First-principles data

[DFT (PBEsol)] ordered Hg0.2Zn0.8Te [I-4m2, tetragonal], (100) face, film thickness 8.7 Å: surface energy = 0.28 J/m²
[WC] CoSn4 intermetallic [Ccce, orthorhombic] (remark: doubtful): density of states within about 0.4 eV of the Fermi level = 0.531 states/eV per atom